[DFT-HSE06] O-deficient site (V_O) with added N close to the a-Al2O3/a-InGaZnO4 interface, 6.4 Å from interface 1 on the amorphous InGaZnO4 side (remark: one site in one model; the defect moves or rebonds away from this site; a lower structure may be missing; not checked against measurements): energy released on binding a free N atom, with the Fermi level at the conduction-band minimum of amorphous InGaZnO4 = 3.52 eV
[DFT-r2SCAN] V_O–N complex near the a-SiO2/a-InGaZnO4 interface, model 2, 1.3 Å from interface 2 on the amorphous InGaZnO4 side (remark: one site in one model; not checked against measurements): detachment energy of nitrogen as a free atom, with the charge state staying at 0 = 3.66 eV